First-principles data

CuPtSbS3 [P212121]
functional: HSE06 hybrid DFT
complexity factor of the holes in HSE06: 1.6
hole mass in HSE06, in the lightest direction: 0.85 mₑ
hole mass in HSE06, in the heaviest direction: 1.52 mₑ
least vertical distance from the holes' band to the next, near its edge, in HSE06: 0.07 eV
assured complexity factor of the holes in HSE06: 1.2
assured density-of-states mass of the holes in HSE06: 1.18 mₑ